- bare Ru(0001) vs. hydroxylated m-ZrO2(-111), σ(μ-OH) = 4.5 nm⁻², initial uptake of tricarbonyl(trimethylenemethane)ruthenium after the inhibitor bis(dimethylamino)dimethylsilane (100 Pa; a full layer wherever it stays), precursor at 10 Pa: transition-state theory on optB88-vdW//r²SCAN+rVV10 (no better than guessing on published processes) (remark: r2SCAN+rVV10 missed its lab check on sticking probabilities; first steps on ideal surfaces, not a film's selectivity; this approach missed its lab check on selectivity; uptake on Ru(0001) may be too high; uptake on ZrO2 may be too low) lg of the substrate-to-substrate uptake rate ratio, Ru(0001) divided by ZrO2, T = 150 °C 42.2, lg of the substrate-to-substrate uptake rate ratio, Ru(0001) divided by ZrO2, T = 250 °C 34.0